We ran DFT-PBEsol on a two-dimensional (2D) nanosheet of SnS2 and found that its IP is 6.73 eV.